First-principles data

r2SCAN+rVV10 shifted to the HSE06 gap gives YCuTe2 [P3m1] a refractive index at 589 nm (across c) of 4.32 and a refractive index at 589 nm (along c) of 4.86.